Computed values

Calculations on SmLa (Pm-3m) with SevenNet-0 (machine-learned potential) (remark: without LO-TO splitting) yield a highest-frequency Γ mode without LO–TO splitting of 67 1/cm.

Calculations on CaCu3Ti4O12 (Im-3) (+1.5% biaxial strain in the (001) plane) with DFT (PBE) yield a crystal density of 4.813 g/cm^3, a mean distance to the closest neighbouring atom of 2.017 Å, a shortest Ca nearest-neighbour distance of 2.612 Å, a longest Ca–X distance (X = first-shell neighbor) of 2.657 Å and an out-of-plane strain ε<sub>⊥</sub> for the (001) orientation of -0.924 %.

With DFT (PBEsol), we obtain for HfZrN2 (P4/mmm) (-0.8% biaxial strain in the (001) plane) a DOS within ~0.2 eV of E<sub>F</sub> of 0.303 states/eV per atom, an average electron speed at the Fermi level of 10.20 10⁵ m/s, a strain energy of 3.305 meV atom⁻¹ and a mean biaxial stress (tension positive) of -5.610 GPa.

Calculations on S<sub>4</sub>TaTi (P-6m2) with rSCAN (remark: doubtful: it includes the strain energy of another functional's geometry) yield a formation energy from the elements of -1.26 eV per atom.